DFT results

compound, case, functional, remark, "E_sol(Ga) per Ga, β-Ga2O3 absorbed, monoclinic HfO2 expelled [eV per Ga]", "ΔE_vac(doped) − ΔE_vac(undoped), both taken as the originally higher-E_vac face minus the originally lower one [eV]"
polar o-phase (Pca21) Hf0.5Zr0.5O2 (100) film with 6 layers of metal ions and vacuum on both sides, "polar axis c, Hf and Zr in alternate planes, 1×2 cell, bare, doped with 2 Ga for Hf and 1 O vacancy per 51 Å² cell, dopants in the outermost cation layer at the face with the lower vacuum level before doping", r2SCAN+rVV10, not checked against measurements; the doped film is only metastable, -0.227, -0.25